Calculated properties

VPt2 on 3C-SiC(001) | r2SCAN | interface energy 1.40 J/m²
3C-SiC covered by P$_{0.8}$Hf$_{0.2}$O$_{1.75}$N$_{0.44}$ | r2SCAN (remark: a learned potential made the glass; this method failed its lab check) | insulator density 3.095 g/cm³ | insulator's optical permittivity 2.506